First-principles data

We ran DD-RSH-CAM on In on Al's site in Al7BN8 (space group Cm) (an ordered alloy, on the 4b site with 4 N neighbours at a mean 1.90 Å) and found that its nearest-neighbor In-N distance (charge state +4) is 2.03 Å, its off-center displacement of In (charge state +4) is 0.08 Å, its nearest-neighbor In-N distance (charge state +3) is 2.00 Å, its off-center displacement of In (charge state +3) is 0.47 Å, its nearest-neighbor In-N distance (charge state +2) is 2.00 Å and its off-center displacement of In (charge state +2) is 0.27 Å.

We ran r2SCAN on In on Sc's site in ScAl7N8 (space group Cm) (an ordered alloy) (remark: this charge state isn't settled) and found that its nearest-neighbor In-N distance (charge state +1) is 2.06 Å and its off-center displacement of In (charge state +1) is 0.04 Å.

When In on Ga's site in wurtzite GaN (space group P63mc) is calculated with r2SCAN, the nearest-neighbor In-N distance (charge state 0) is 2.09 Å and the off-center displacement of In (charge state 0) is 0.01 Å.

We ran r2SCAN on In on the Si site in alpha-trisilicon tetranitride (space group P31c, #159) (Wyckoff position 6c, coordinated by 4 N at an average distance of 1.74 Å) and found that its nearest-neighbor In-N distance (charge state -3) is 2.25 Å and its off-center displacement of In (charge state -3) is 2.01 Å.

When In on the Ga site in monoclinic GaAl7N8 (space group Cm, #8) (chemically ordered alloy) is calculated with HSE06, the nearest-neighbor In-N distance (charge state 0) is 2.08 Å and the off-center displacement of In (charge state 0) is 0.01 Å.

We ran HSE06 on In on the Al site in aluminium nitride and found that its nearest-neighbor In-N distance (charge state 0) is 2.09 Å and its off-center displacement of In (charge state 0) is 0.00 Å.

We ran HSE06 on the In-on-B substitutional defect paired with a neighbouring H adatom in unsupported monolayer h-BN (remark: such sites, shapes and spins missed their lab check) and found that its In–N bond length to the nearest neighbor (q = 0) is 2.08 Å, its Q_B(In) at q = 0 is 1.15 e, its H–N bond length to the nearest neighbor (q = 0) is 1.01 Å, its Q_B(H) at q = 0 is 0.44 e, its net spin polarization N_↑ − N_↓ in the -1 charge state is 0.0 μB and its In–N bond length to the nearest neighbor (q = -1) is 2.25 Å.